formula & symmetry & case & method & substitution energy [eV] \\
\hline
In4Ga4As7Sb & Pm & Mg substituting for In (site 4 of 4), 1 in 8 & DFT (PBEsol) & -0.14 \\